{"formula": "C40 vanadium disilicide", "case": "(0001) slab, 6.4-Å-thick slab", "xc": "DFT-r2SCAN", "density of states within about 0.2 eV of the Fermi level [states/eV per atom]": 0.349, "spin polarisation near the Fermi level [%]": -11.73, "largest spin moment on one atom [μB]": 1.405}
{"formula": "RuNiSi2", "sg": "P4/mmm", "xc": "RPBE", "density of states within about 0.2 eV of the Fermi level [states/eV per atom]": 0.346, "mean Fermi velocity [10⁵ m/s]": 4.712}